Sc-substituted GaAs (F-43m, 3.12% Sc occupancy on the Ga site, 6.9×10²⁰ cm⁻³), without spin-orbit coupling, periodic arrangement of neutral dopant atoms, undoped bulk r2SCAN cell dimensions by LAK on r2SCAN geometries (remark: not checked against measurements) → mean energy of the Sc d level in the conduction band relative to the VBM 2.20 eV, offset from the valence band maximum to the low-energy edge of the scandium d resonance in the conduction band 1.87 eV, maximum energy of the Sc d band within the conduction band (VBM = 0) 2.55 eV, electron occupancy of the resonant Sc d level in the CB 0.0 %, projection of the conduction-band Sc d level onto the Sc atom 52 %